{"compound": "a-SiO₂ surface with OH coverage of 4.1 nm⁻²", "system": "etch step (*O)2SiF2 + HCl(g) + NH3(g) → (*O)SiClF2 + *OH + NH3(g) (HCl breaking the Si-O back bond, with NH3 as the proton's relay; once the site has reacted with 1 HF), site: Si, initial bonds: F 1.57 Å, F 1.58 Å, O 1.60 Å, O 1.61 Å, bond broken: 1.61 Å, cell area: 1.45 nm²", "method": "HSE06-D3(BJ)//r2SCAN+rVV10 with a CCSD(T) cluster correction", "remark": "not checked against measurements; one patch of a glass that a learned potential made; one site of one small amorphous model; the product is barely a minimum; the surface is metastable, as it has a lower form", "adsorbed product complex energy with respect to the isolated reactants [eV]": -0.49, "desorption energy of the gas-phase product [eV]": 0.52}